Q: What does DFT-r2SCAN give for Hf₂TiC₂(0 0 1) (C2/m, no. 12) (17.6 Å film)?
A: The N(E) within ~0.2 eV of E_F is 0.408 states/eV per atom.

Task: estimate the r²SCAN+D4 result for InGa₂AsSb₂(0 1 0) (Imm2, no. 44) (12.9 Å film).
Answer: specific surface energy 0.62 J/m^2

Q: What does DFT-PBEsol give for Nb₁₀Mo(0 0 1) (C2/m, no. 12) (12.3 Å film)?
A: The specific surface energy is 2.65 J/m^2.

Task: estimate the DFT-r2SCAN result for HfPt₄Ni₃ (C2/m, no. 12).
Answer: maximum local spin moment 0.966 μ_B

Q: What does DFT-r2SCAN give for Al replacing As (Al_{As}) in Cu₃AsTe₄ (Pmn2₁, no. 31) (1 in 4)?
A: The lattice constant a is 8.373 angstrom, the cell length b is 7.227 angstrom, the lattice constant c is 6.954 angstrom, the average distance from the dopant site to its 4 nearest neighbors is 2.627 angstrom and the atomic volume change ΔΩ/Ω_0 is -0.553 %.

Q: What does SevenNet-l3i5 (machine-learned potential) give for a neutral vacancy on the Ti sublattice (V_{Ti}) (12-fold site) in Ti₃B₂ (P4/mbm, no. 127) (30-atom cell, B-rich)?
A: The energy of formation is 0.84 eV.

Q: What does DFT-r2SCAN give for In₃GaAl₄P₈ (P3m1, no. 156)?
A: The lattice constant a is 3.972 angstrom and the lattice constant c is 26.22 angstrom.

Task: estimate the DFT-PBEsol result for Hf substituting for Ti (14-fold site) in Ti2Pt2Cu2InAl (P-4m2) (1 in 8).
Answer: substitutional energy -0.26 eV

Task: estimate the r²SCAN+SOC result for neutral Kr in an interstitial position (Krᵢ) in RbAu₃Si (R3, no. 146) (35-atom cell, from the pure elements) (remark: doubtful: it includes the strain energy of another functional's geometry).
Answer: energy of formation 2.97 eV

Q: What does DFT-HSE06 give for Sb replacing Sn (Sb_{Sn}) in SrSnO₃ (R3̄c, no. 167) (1 in 8)?
A: The theoretical maximum gap around the Fermi energy is 2.901 eV and the theoretical energy of the lowest unoccupied state relative to the highest occupied state is 0.000 eV.
As measured, undoped SrSnO3 (perovskite, Pnma) has an optical gap of 4.06 eV.

Task: estimate the DFT-r2SCAN result for Hf3CP (Cmcm).
Answer: N(E) within ~0.4 eV of E_F 0.347 states/eV per atom

Q: What does MS0 give for Y₂Co₃Ge (R3̄m, no. 166)?
A: The N(E) within ~0.4 eV of E_F is 0.919 states/eV per atom.